{"compound": "orthorhombic B3GaP4", "space_group": "Amm2", "system": "Ima2 site ordering", "method": "r2SCAN", "remark": "doubtful: it includes the strain energy of another functional's geometry", "E_f [eV/atom]": -0.27}